Formula & Case & Method & Remark & Quadrupole coupling C_Q of ¹⁷O [MHz] \\
\hline
low-density non-crystalline InGaZnO$_{4}$ (mass density 5.53 g/cm³) & O atom (bonded to 1 In, 1 Ga and 1 Zn at 1.83 to 2.09 Å), non-defective cell, melt-quench realization 1 & LAK on r2SCAN geometries & such values missed their lab check; a learned potential made the glass & 3.76 \\